Simulation summary

DFT-PBEsol predicts that stannite Cu2HgSiTe4 has a formation energy of -0.08 eV atom⁻¹.
SevenNet-0 (machine-learned potential) predicts that Al4PAs3 in Cm has a lowest Γ-point phonon frequency excluding acoustic modes (imaginary reported as negative) of 90.53 cm^-1.
vdW-DF-C09 predicts that WSnS3Se in P3m1, no. 156 ((0001) in-plane biaxial strain of +1%) has a calculated Eg of 0.00 eV.
DFT-HSE06 gives ZrSi3O8 in C222 a calculated minimum direct energy gap of 6.341 eV.